Computed values

SOGGA gives a neutral Sb antisite on the Ni site in NiSbAs (No. 31) (calculated in a cell of 24 atoms) a D(E) averaged from about 0.4 eV below to about 0.4 eV above EF of 0.412 states/eV per atom.